DFT (r2SCAN) gives O6Pb2TaTl [#12] an electron effective mass for density of states calculations of 0.34 m₀, a conduction-band effective DOS at room temperature of 5.1e+18 cm^-3, a gap to the next-higher conduction band of 1.34 eV, a hole effective mass mp* of 1.3 m₀, a hole DOS mass mdh of 2.5 m₀ and a 300 K effective density of valence-band states NV of 9.9e+19 cm^-3.
DFT (r2SCAN) gives In2LiPaS6 [#146] an electron effective mass for density of states calculations of 11 m₀, a conduction-band effective DOS at room temperature of 8.8e+20 cm^-3, a gap to the next-higher conduction band of 0.05 eV, a hole effective mass mp* of 2.2 m₀, a hole DOS mass mdh of 9.3 m₀ and a 300 K effective density of valence-band states NV of 7.2e+20 cm^-3.